monoclinic Ga2CdCl8 [C2/m] / r2SCAN+rVV10 / electron density of states mass 0.55 m_e / effective density of conduction states at 300 K 1e+19 per cm³ / distance to the next conduction band 0.83 eV / hole mass 4.8 m_e / hole density of states mass 6.4 m_e / effective density of valence states at 300 K 4.1e+20 per cm³